First-principles data

4H-SiC, Mg–C complex (Mg_Si–C_i), cubic-like Si lattice site (k), N↑ − N↓ = 1 at charge +1 and 0 at charge 0 (moments in μB), local-minimum but not lowest-energy structure at charge 0 by HISS (remark: it has rearranged away from the named sites; this method missed its lab check) -> ε(1+/0) − E_v 1.50 eV, E_c − ε(1+/0) 2.18 eV